At the r2SCAN level, a-In-Ga-Zn-O (In:Ga:Zn = 1:4:1) containing an O_i defect (at a site where it rests at charge 0 as a peroxide ion, with O bonded to Ga at 1.95 Å, Ga at 2.09 Å, and O bonded to Ga at 1.92 Å, Ga at 1.96 Å) (remark: a learned potential made the glass; not checked against measurements, and a related check on crystals missed; one site in one model) shows a charge-state transition level (0/-2) referenced to the VBM of 0.27 eV.